PBEsol gives pyrite-type TiO2 [Pa-3] a formation energy of -2.95 eV/atom. When TiO2 (rutile, P42/mnm) is measured, the formation enthalpy is -945 kJ/mol (298 K).
PBEsol gives a vanadium-for-Sn substitution in stannite-type Cu<sub>2</sub>CdSnSe<sub>4</sub> (1-in-4 replacement) a net spin moment of the cell of 0.926 μB and a largest spin moment on one atom of 1.136 μB.